vanadium tantalum manganese germanide VTaMnGe in F-43m, No. 216, lattice parameters set to VCrMnGe values by SOGGA -> density of electronic states g(E) within roughly 0.2 eV on either side of the Fermi level 1.006 states/eV per atom, average Fermi velocity 2.918 10⁵ m/s, maximum site-projected spin moment 0.000 Bohr magnetons
scandium bismuth ruthenium oxide ScBiRu2O6 in C2/m, No. 12 by MACE-MPA-0 (machine-learned potential) -> ΔHf -1.32 eV/atom
beta-trilithium tantalate, ε_[001] = +1%, uniaxial by DFT-r2SCAN (remark: doubtful) -> effective mass of electrons 1.66 m_e
mercury beryllium sulfide HgBe4S5 in I-4, No. 82 by DFT-PBEsol -> effective mass of electrons 0.63 m_e
intermetallic Ta4Nb3 in P6/mmm, No. 191, lattice parameters set to Ta4V3 values by DFT-r2SCAN -> density of electronic states g(E) within roughly 0.2 eV on either side of the Fermi level 0.745 states/eV per atom, modulus of rigidity (Hill average) 83.95 GPa, E_VRH 230.6 GPa, elastic stiffness coefficient c11 443.2 GPa, elastic stiffness coefficient c12 256.1 GPa, elastic stiffness coefficient c13 207.3 GPa
ordered Ba0.5Sr0.5SbO3 in Cm, No. 8 by DFT-r2SCAN -> ΔHf -2.25 eV/atom
BiN2F5 in Immm, No. 71, lattice parameters set to SbN2F5 values by DFT (LDA) -> theoretical minimum vertical band gap 2.756 eV
intermetallic CuPtNi2Al2 in Amm2, No. 38, ε_[001] = -0.8%, uniaxial by EAM (force field) -> volume per atom 13.2 Å3/atom
iridium cobalt silicide IrCo3Si8 in Cmmm, No. 65 by DFT-PBEsol -> density of electronic states g(E) within roughly 0.4 eV on either side of the Fermi level 0.343 states/eV per atom
GaAl2Se3 in C2/m by rev-vdW-DF2 -> directional harmonic mean hole mass ⟨1/mh*⟩⁻¹ 0.629 m_e
barium iron fluoride Ba2FeF6 in I4/mmm, No. 139 by DFT-PBEsol -> ΔHf -3.21 eV/atom
intermetallic TiCo4Pt in F-43m, No. 216 by revTPSS (remark: doubtful) -> density of electronic states g(E) within roughly 0.2 eV on either side of the Fermi level 1.411 states/eV per atom, spin polarization around the Fermi energy -69.81 %, maximum site-projected spin moment 1.565 Bohr magnetons
ordered Ga1.5Al0.5NAs in Pm, No. 6, biaxial ε∥ = +1%, (001) plane by DFT-PBEsol -> density of electronic states g(E) within roughly 0.2 eV on either side of the Fermi level 0.042 states/eV per atom, E_strained − E_unstrained 1.761 meV/atom, average of the two in-plane principal stresses (tension taken as positive) 1.807 GPa
intermetallic Cr5Co in Cmmm, No. 65 by DFT-PBEsol (remark: doubtful) -> magnetic moment per atom 0.44 μB per atom
NaSbS2 in C2/m by WC -> ΔHf -0.69 eV/atom
ordered KCuS0.5Te0.5 in Amm2, No. 38 by DFT (LDA) -> theoretical minimum vertical band gap 1.298 eV
Cu3TaS3Te in R3m, No. 160, ε_[1-100] = +1%, uniaxial by DFT-PBEsol -> directional harmonic mean hole mass ⟨1/mh*⟩⁻¹ 0.582 m_e, E_strained − E_unstrained 0.359 meV/atom, stress along the uniaxial loading direction (positive for tension) 0.601 GPa
tantalum niobium tungsten carbide Ta3NbW2C3 in P3m1, No. 156 by DFT-r2SCAN -> ΔHf -0.50 eV/atom
Li2AuTaSe2S2 in Fmm2, No. 42 by DFT-r2SCAN -> effective mass of electrons 0.37 m_e
S2I in C2/m, No. 12 by HSEsol -> theoretical E_gap 1.39 eV
BaAg2MnS4 in I222 by DFT-r2SCAN (remark: doubtful: it includes the strain energy of another functional's geometry) -> ΔHf -0.90 eV/atom
RuPt2Al4 in C2/m by MS0 -> magnetic moment per atom 0.05 μB per atom
C4H10N2O4 in Pccn, No. 56, biaxial ε∥ = -1%, (010) plane by HISS (remark: doubtful) -> directional harmonic mean hole mass ⟨1/mh*⟩⁻¹ 2.879 m_e
ordered Ta0.5Nb0.5W3 in P4/mmm, No. 123 by DFT-HSE06 -> density of electronic states g(E) within roughly 0.2 eV on either side of the Fermi level 0.300 states/eV per atom, modulus of rigidity (Hill average) 128.8 GPa, E_VRH 337.5 GPa, elastic stiffness coefficient c11 461.8 GPa, elastic stiffness coefficient c12 243.7 GPa, elastic stiffness coefficient c13 187.9 GPa